DFT results

When an In atom (bonded to 5 O and 1 H; to 6 O without the defect; 2.03 Å from the defect) at an O vacancy holding one H (charge +1; as H on metal; the missing O was bonded to 3 In; nearest metals In at 2.0 Å, In at 2.2 Å, In at 2.3 Å, Ga at 3.2 Å and Zn at 3.6 Å) in a-InGaZnO4 at a low density of 4.75 g/cm³ is calculated with HSE06 on r²SCAN geometries (remark: such values missed their lab check, which had only other elements; a learned potential made the glass), the ¹¹⁵In nuclear quadrupole coupling constant (C_Q) is 219 MHz.